Simulation summary

formula; symmetry; case; theory; remark; result
HfZrO4; Pc, monoclinic; complex formed by Hf-site Si and Zr-site La, polar orthorhombic phase, Hf and Zr in alternate (001) planes, charge -1; DFT-r2SCAN; such values missed their lab check, which had only other elements; "initial-state Zr 3d binding-energy shift from the perfect crystal (one atom 3.9 Å from the defect's centre) 0.09 eV; initial-state Hf 4f binding-energy shift from the perfect crystal (one atom 4.6 Å from the defect's centre) -0.35 eV; initial-state Zr 3d binding-energy shift from the perfect crystal (one atom 4.9 Å from the defect's centre) -0.38 eV"
monoclinic ZrO2; P21/c; Hf on Zr's site next to Sc on Zr's site, charge -1; DFT-r2SCAN; such values missed their lab check, which had only other elements; "initial-state Zr 3d binding-energy shift from the perfect crystal (one atom 3.9 Å from the defect's centre) -0.23 eV; initial-state Zr 3d binding-energy shift from the perfect crystal (one atom 4.0 Å from the defect's centre) -0.15 eV; initial-state Zr 3d binding-energy shift from the perfect crystal (one atom 5.1 Å from the defect's centre) -0.24 eV"